Calculated properties

Compound  Space group  System  Method  Remark  Substitutional energy [eV]
TaNbRu4Rh2  P4/mmm  titanium at the niobium position, 1 in 4  optB88-vdW  doubtful: it includes the strain energy of another functional's geometry  -0.3